Simulation summary

According to HSE06 hybrid DFT, tetragonal Pb2In6Ba (No. 123) (remark: without LO-TO splitting) has a highest phonon wavenumber at q = 0 (without LO–TO splitting) of 109 cm^-1.
At the vdW-DF2 level, rhombohedral LaH2Br (No. 166) (remark: without LO-TO splitting) shows a highest phonon wavenumber at q = 0 (without LO–TO splitting) of 1048 cm^-1.
At the r2SCAN meta-GGA level, monoclinic PbAu3Ag (No. 15) (remark: doubtful: it relaxed to a cell whose proportions differ from the given one's by over 8%; without LO-TO splitting) shows a highest phonon wavenumber at q = 0 (without LO–TO splitting) of 129 cm^-1.
At the GGA-PBEsol level, Fe4Ir2GaSn (P-4m2) (remark: without LO-TO splitting) shows a highest phonon wavenumber at q = 0 (without LO–TO splitting) of 257 cm^-1.
According to MACE-MPA-0 (machine-learned potential), orthorhombic Cd3SiO (No. 74) (remark: without LO-TO splitting) has a highest phonon wavenumber at q = 0 (without LO–TO splitting) of 292 cm^-1.
At the GGA-PBEsol level, orthorhombic Al2Ir2Mg (No. 59) (remark: without LO-TO splitting) shows a highest phonon wavenumber at q = 0 (without LO–TO splitting) of 373 cm^-1.
At the GGA-PBEsol level, NaTiSe4 (P21/c) (+2% biaxial strain in the (010) plane) (remark: without LO-TO splitting) shows a highest phonon wavenumber at q = 0 (without LO–TO splitting) of 328 cm^-1.
At the MACE-MPA-0 (machine-learned potential) level, Ba2IrPtSe6 (Fm-3m) (remark: without LO-TO splitting) shows a highest phonon wavenumber at q = 0 (without LO–TO splitting) of 189 cm^-1.